* metathesis reaction ScH$_2$Cl + SiH$_4$ → ScH$_3$ + SiH$_3$Cl in the gas phase: ωB97X-D3(BJ) d(Sc–H) of the new bond in the first product 1.82 Å, Mayer bond index for the Sc-H bond formed in the first product 0.96, Hirshfeld charge of Sc in the first product 0.73 e, new Si–Cl bond length in the second product 2.05 Å, BO_Mayer(Si–Cl) of the new bond in product 2 1.13, Hirshfeld atomic charge of Si in the second reaction product 0.34 e